DFT results

* ordered CuAlSe$_{1.5}$Te$_{0.5}$ (space group C2), under uniaxial strain of +1.6% in the [100] direction, other dimensions fixed: PET-OMAD-S (machine-learned potential) E$_{strained}$ − E$_{unstrained}$ 1.776 meV/atom, uniaxial normal stress (compression negative) 1.557 GPa
* CdZnSiO4 (space group Pmma): HSEsol calculated band gap E$_g$ 2.55 eV